Task: estimate the TPSS result for CaMgMn3O8 (space group Cm).
Answer: hole effective mass m_h* harmonically averaged over directions 5.974 mₑ and largest atomic spin magnetic moment 2.760 μ_B

Q: What does PBE+D3(BJ) give for W2MoS5Se (space group Cm)?
A: The hole effective mass m_h* harmonically averaged over directions is 0.790 mₑ.

Q: What does rev-vdW-DF2 give for a sheet of HfSSe (space group P21/m) (1 layer)?
A: The hole effective mass m_h* harmonically averaged over directions is 0.215 mₑ.

Task: estimate the DFT (LDA) result for a sheet of Janus SnSSe (space group P3m1) (1 layer).
Answer: hole effective mass m_h* harmonically averaged over directions 0.347 mₑ

Q: What does PBE+D3(BJ) give for CsO (space group Immm)?
A: The hole effective mass m_h* harmonically averaged over directions is 1.686 mₑ.

Q: What does WC give for thenardite (Na2SO4) (space group Fddd) (remark: doubtful)?
A: The hole effective mass m_h* harmonically averaged over directions is 4.770 mₑ.

Q: What does PBE+D3(BJ) give for As2SSe2 (space group Cm)?
A: The hole effective mass m_h* harmonically averaged over directions is 0.344 mₑ.

Q: What does DFT-PBEsol give for Cd3SSeTe (space group Cm)?
A: The hole effective mass m_h* harmonically averaged over directions is 0.144 mₑ, the VRH shear modulus G is 15.40 GPa and the polycrystalline Young's modulus (Hill) is 41.96 GPa.